Q: What does r2SCAN meta-GGA give for a free-standing 0.45 nm diameter [001] nanowire of TiSi2 (Cmcm) (4 atoms per repeat, as TiSi3) (remark: not checked against measurements; partly reconstructed from the ideal cut; magnetic here, unlike the bulk, perhaps spuriously)?
A: The per-atom excess energy E_exc vs. bulk (0 K, extra atoms vs. diamond Si) is 1.712 eV atom⁻¹ and the excess energy normalized by nominal surface area (T = 0 K, extra atoms referred to diamond-phase Si) is 2.18 J m-2.

Q: What does r2SCAN with a full core hole give for an O atom (neighbours Ga at 1.88 Å (which has 5 O), Zn at 2.04 Å (4 O), In at 2.18 Å (4 O), In at 2.25 Å (6 O); 2.43 Å from the defect) at an O vacancy (charge +2; the missing O was bonded to 2 In and 1 Zn; nearest metals In at 1.7 Å, In at 2.4 Å, Zn at 2.8 Å, Ga at 3.1 Å and Zn at 3.5 Å) in amorphous In-Ga-Zn oxide (In:Ga:Zn = 2:1:2) (1 eV broadening, energy scale calibrated to ZnO's measured peak) (remark: such values missed their lab check; a learned potential made the glass)?
A: The onset energy of the oxygen K-edge NEXAFS spectrum at the 0.25 Mb level is 532.19 eV, the center of gravity of the O K-edge absorption from 528 to 548 eV is 538.27 eV, the 1st peak energy in O K-XANES (of 2 peaks) is 534.6 eV and the energy of the 2nd of 2 peaks in the O K-edge XANES is 537.6 eV.